{"compound": "amorphous SiO2 with a surface OH concentration of 4.1 × 10¹⁴ cm⁻²", "system": "etch step (*O)Si(OH)3 + H2O(g) + H2O(g) → *OH + H2O(g) + Si(OH)4(g) (H2O breaking the last Si-O back bond, with a second H2O as the proton's relay; once the site has reacted with 2 H2O), at the Si that starts bonded to O at 1.61, O at 1.61, O at 1.63 and O at 1.65 Å, whose 1.63 Å bond breaks, 1.45 nm² cell", "method": "transition-state theory on r2SCAN+rVV10", "remark": "this method missed its lab check on barriers; a higher saddle may lie on the way; one patch of a glass that a learned potential made; one site of one small amorphous model; the products lie above the transition state; the surface is metastable, as it has a lower form", "log10 of the rate constant in s⁻¹ for reaction from the adsorbed state at 25 °C": -14.9, "log10 of the rate constant in s⁻¹ for reaction from the adsorbed state at 250 °C": -4.2, "log10 of the rate constant in s⁻¹ for reaction from the adsorbed state at 600 °C": 1.4}
{"compound": "SiMe3(OMe) adsorbed on β-Si3N4(0001) with 6.0 NH2 and 6.0 NH per nm²", "system": "coverage 0.67 per nm², intact", "method": "r2SCAN+rVV10", "net QTAIM charge of the adsorbate [e]": 0.00, "change in vacuum level on adsorption [eV]": -0.22}